Compound & Space group & System & Theory & Substitution energy [eV] \\
\hline
Sc3NTe3 & P-62m & Si substituting for N, 1 in 4 & PBEsol & 3.31 \\